defect chalcopyrite zinc aluminum selenide | r²SCAN | electronic permittivity by r2SCAN: 5.64